Task: estimate the DFT (PBEsol) result for a 3-atom Nb cluster on β-Si3N4(10-10) with 4.5 NH2 and 4.5 NH per nm² (lowest-energy structure found, unreacted with the surface) (remark: the same calculation in r2SCAN+rVV10 missed its lab check; rests on an intact structure that is metastable against reacting with the surface; the program warned about an electronic state; the flat form isn't level).
Answer: E_b = (E_slab + n E_atom − E_cluster/slab)/n 4.53 eV

Task: estimate the r2SCAN+rVV10 result for Bi_6 on clean Ge(100)-p(2×2) with buckled dimers (lowest-energy structure found, unreacted with the surface) (remark: this method missed its lab check).
Answer: E_b = (E_slab + n E_atom − E_cluster/slab)/n 2.98 eV, splitting energy into 4-atom + 2-atom adsorbed clusters 0.15 eV and splitting energy into 3-atom + 3-atom adsorbed clusters 1.22 eV